Computed values

formula	symmetry	method	result
Rb₂RhH₅ (rubidium rhodium hydride)	Cmcm, No. 63	DFT-r2SCAN	total magnetic moment per atom 0.00 μB/atom
iron(III) oxyhydroxide	Pm, No. 6	r2SCAN+rVV10	theoretical minimum vertical gap between the valence and conduction bands 1.84 eV